DFT results

compound & method & remark & result \\
\hline
CH2CH2CH2CH2CH ring adsorbed on the silicon-terminated (210) face of HfSi (axes ordered b < c < a) & rev-vdW-DF2 & - & closest C(ads)–Si(surf) contact 2.03 angstrom; closest C(ads)–Hf(surf) contact 2.62 angstrom; closest H(ads)–Hf(surf) contact 2.24 angstrom; r_max(C–C), adsorbate-internal bonds 1.56 angstrom \\
surface-bound CH2N on (10-11)-oriented hexagonal MoSi2 with silicon termination & rev-vdW-DF2 & - & closest C(ads)–Si(surf) contact 1.95 angstrom; closest N(ads)–Si(surf) contact 1.81 angstrom; closest N(ads)–Mo(surf) contact 2.24 angstrom; d(C–H) in the adsorbate 1.10 angstrom; d(C–N) in the adsorbate 1.48 angstrom \\
adsorbed cyclo[C(CH2)CCHCHCH] on the Si-terminated PtSi(011) surface (axes b < a < c) & rev-vdW-DF2 & - & closest C(ads)–Si(surf) contact 1.84 angstrom; closest C(ads)–Pt(surf) contact 2.51 angstrom; r_max(C–C), adsorbate-internal bonds 1.49 angstrom \\
CHCHCH on Si-terminated MnP-type RhSi(011), axes b < a < c & rev-vdW-DF2 & - & closest C(ads)–Si(surf) contact 1.85 angstrom; closest C(ads)–Rh(surf) contact 2.24 angstrom; longest intra-adsorbate C-H bond length 1.10 angstrom; r_max(C–C), adsorbate-internal bonds 1.46 angstrom \\
CH3CNHCH2(ads) on NiSi(111) with Ni/Si termination & rev-vdW-DF2 & - & closest C(ads)–Si(surf) contact 1.90 angstrom; longest intra-adsorbate C-N bond length 1.46 angstrom; carbon–carbon bond length in the adsorbate 1.50 angstrom \\
CH2C(CH2)C(CH)CH adsorbed at the Ru/Si-terminated (110) face of CsCl-type RuSi & rev-vdW-DF2 & the surface itself rearranges & closest C(ads)–Si(surf) contact 1.86 angstrom; closest C(ads)–Ru(surf) contact 2.13 angstrom; r_max(C–C), adsorbate-internal bonds 1.51 angstrom \\
Co(cyclo[C(CHCH3)CHCHCHCH])(EtCp) adsorbed on Si-terminated CoSi2(111) & rev-vdW-DF2 & - & closest C(ads)–Si(surf) contact 2.00 angstrom; r_max(C–C), adsorbate-internal bonds 1.53 angstrom; longest intra-adsorbate Co-C bond length 2.09 angstrom \\
CCHNC adsorbed on Co/Si-terminated CoSi(100) & rev-vdW-DF2 & - & closest C(ads)–Si(surf) contact 1.83 angstrom; closest C(ads)–Co(surf) contact 1.80 angstrom; carbon–carbon bond length in the adsorbate 1.41 angstrom; d(C–H) in the adsorbate 1.09 angstrom; longest intra-adsorbate C-N bond length 1.40 angstrom \\
CH3CCH adsorbed on Si-terminated C49-TiSi2(021) (axes a < c < b) & rev-vdW-DF2 & - & closest C(ads)–Si(surf) contact 1.87 angstrom; closest C(ads)–Ti(surf) contact 2.47 angstrom; d(C–H) in the adsorbate 1.10 angstrom; r_max(C–C), adsorbate-internal bonds 1.51 angstrom \\
cyclo[CCCCHCHCH] on Si-terminated tetragonal WSi2(112) & rev-vdW-DF2 & - & closest C(ads)–Si(surf) contact 1.88 angstrom; r_max(C–C), adsorbate-internal bonds 1.41 angstrom; d(C–H) in the adsorbate 1.09 angstrom \\
cyclo[C(CHCH3)CCCHCH] adsorbed on Si-terminated NiSi2(111) & rev-vdW-DF2 & - & closest C(ads)–Si(surf) contact 1.87 angstrom; closest C(ads)–Ni(surf) contact 2.14 angstrom; r_max(C–C), adsorbate-internal bonds 1.53 angstrom \\
CCN adsorbed on the (110) facet of Mo3Si with Si as the terminating layer & rev-vdW-DF2 & - & closest C(ads)–Si(surf) contact 1.82 angstrom; closest C(ads)–Mo(surf) contact 2.19 angstrom; closest N(ads)–Si(surf) contact 1.87 angstrom; carbon–carbon bond length in the adsorbate 1.33 angstrom; d(C–N) in the adsorbate 1.23 angstrom \\